Simulation summary

PBEsol predicts that Rb2PdSSe (C2/m) (C2/m-type order, 100% pairs of dissimilar atoms) has a V/N of 27 Å3/atom.
MACE-MPA-0 (machine-learned potential) predicts that BeZnHgSe3 (Cm) has a min. optical phonon freq. at Γ (imag. as negative) of 42.42 cm⁻¹.
HSE06+D3(BJ) predicts that C2H5N3O3 (Cc) (at 4 gigapascals) (remark: doubtful) has a directionally averaged hole effective mass (harmonic mean) of 3.721 mₑ.
HISS predicts that Sm2CrMoO8 (I-4m2) (+1.5% uniaxial strain parallel to [001]) (remark: doubtful: the run may have ended in a false, metastable or unconverged electronic or spin state) has a calculated energy gap of 0.0 eV.
SevenNet-0 (machine-learned potential) gives Co4Cu5 (I4/mmm) a V/N of 11 Å3/atom.
HSE06 gives Pt7Ni (Fm-3m) (remark: doubtful) a Hill-averaged shear modulus GH of 83.15 GPa, an isotropic Young's modulus in the Voigt–Reuss–Hill (VRH) scheme of 226.9 GPa, a C11 of 350.7 GPa, a C12 of 242.5 GPa, a C44 of 110.9 GPa and a Voigt-Reuss-Hill Poisson ratio ν_VRH of 0.364.
PBEsol gives Ge3Sn4 (C2/m) a ΔE (vs. P-3m1 phase) of 11.02 meV per atom.
B1WC gives CuAg3Zn2Si2S8 (P1) (-2% uniaxial strain along [010]) a calculated energy gap of 2.4 eV.
PBEsol+D3(BJ) gives C8H8BrNSe2 (P21) a calculated smallest valence-to-conduction band gap at the same k-point of 1.496 eV.
PBEsol gives anti-CdCl2-type Y2C ((10-10) in-plane biaxial strain of -1.5%) an electronic density of states near the Fermi level (within about 0.2 eV) of 0.924 states/eV per atom, a ⟨vF⟩ of 2.287 10⁵ m/s, an E_strain of 4.057 meV per atom and an average in-plane normal stress (+ tensile, − compressive) of -2.007 GPa.
HSEsol predicts that a nanosheet of Nb2S3Te has a calculated energy gap of 0.0 eV.
HSE06 predicts that Cu2CdSiTe4 (Aem2) has an E_form of -0.3 eV atom⁻¹.